r2SCAN gives Sr3Cu2Ga7 (space group C2/m) a DOS within ~0.4 eV of E_F of 0.358 states/eV per atom.
PBEsol predicts that RhCr₃S₆ (space group R3̄) has a DOS within ~0.4 eV of E_F of 0.399 states/eV per atom, a spin polarisation of the electronic states near the Fermi level of 37.55 % and a largest atomic spin magnetic moment of 2.406 μ_B.
HSE06 predicts that Pt₈PdCu₂ (space group C2/m) has a DOS within ~0.4 eV of E_F of 0.751 states/eV per atom.
r2SCAN predicts that Zn substituting for Pd (site 1 of 4) in Ca2Pd9Bi (space group P4/mmm) (1 in 18) has a DOS within ~0.4 eV of E_F of 0.537 states/eV per atom.